{"formula": "palladium(II) selenate", "sg": "C2/c", "case": "(110)-oriented surface, half a layer of Pd termination above 2 O, from the bulk band edges", "xc": "DFT-HSE06", "ionization energy [eV]": 7.96}
{"formula": "Cu2In2Se3S", "sg": "C2", "case": "(110) surface, ending in S over In, from the bulk band edges", "xc": "DFT-HSE06", "ionization energy [eV]": 5.87}
{"formula": "HfTiO4", "sg": "P2/c", "case": "(10-1) surface, ending in O over HfTiO2, from the bulk band edges", "xc": "DFT-HSE06", "ionization energy [eV]": 7.47}
{"formula": "vanadium fluorophosphate", "sg": "C2/c", "case": "(111)-oriented surface, O (out of OF) termination above PO, from the bulk band edges", "xc": "r2SCAN+U", "ionization energy [eV]": 7.42}
{"formula": "CsFe3(SeO3)2F6", "sg": "P-3m1", "case": "(10-12) surface, ending in F over O, from the bulk band edges", "xc": "r2SCAN+U", "ionization energy [eV]": 7.82}
{"formula": "triclinic WO3", "sg": "P-1", "case": "(001) surface, ending in O over WO2, from the bulk band edges", "xc": "DFT-HSE06", "ionization energy [eV]": 9.02}
{"formula": "magnesium indium titanium oxide MgIn₂TiO₆", "sg": "R3", "case": "(112̄0)-oriented surface, 2 O termination above O, from the bulk band edges", "xc": "DFT-HSE06", "ionization energy [eV]": 8.04}
{"formula": "nickel manganese oxide NiMn₄O₈", "sg": "C2/m", "case": "(312̄)-oriented surface, O termination above O and Mn, from the bulk band edges", "xc": "r2SCAN+U", "ionization energy [eV]": 6.35}
{"formula": "Rb3H6TeO6Cl3", "sg": "R-3c", "case": "(11-20) surface, ending in Cl over 2 Rb, from the bulk band edges", "xc": "DFT-r2SCAN", "ionization energy [eV]": 6.44}
{"formula": "neighborite (sodium magnesium trifluoride)", "case": "(001)-oriented surface, 2 F termination above F, from the bulk band edges", "xc": "DFT-r2SCAN", "ionization energy [eV]": 9.03}
{"formula": "zinc-blende CdS", "sg": "F-43m", "case": "(100) surface, ending in half a plane of Cd over S, from the bulk band edges", "xc": "DFT-HSE06", "ionization energy [eV]": 6.18, "experiment": "CdS (P63mc): ionisation energy = 7.21 eV"}
{"formula": "ErPS", "sg": "Pnma", "case": "(101) surface, ending in Er over Er and S, from the bulk band edges", "xc": "DFT-HSE06", "remark": "4f levels left out", "ionization energy [eV]": 4.35}
{"formula": "ZnSnSb2", "sg": "I-42d", "case": "(110) surface, ending in Sb over ZnSn, from the bulk band edges", "xc": "DFT-HSE06", "ionization energy [eV]": 4.77}
{"formula": "Zn₂SeS", "sg": "P4̄m2", "case": "(100)-oriented surface, ZnS termination above ZnSe, from the bulk band edges", "xc": "DFT-r2SCAN", "ionization energy [eV]": 5.99}
{"formula": "Ag2SiS3", "sg": "P21/c", "case": "(100) surface, ending in Ag over S, from the bulk band edges", "xc": "DFT-r2SCAN", "ionization energy [eV]": 5.73}
{"formula": "calcium manganese oxide Ca₃Mn₂O₆", "sg": "I4/mmm", "case": "(001)-oriented surface, Mn termination above 2 O, from the bulk band edges", "xc": "DFT-HSE06", "ionization energy [eV]": 4.62}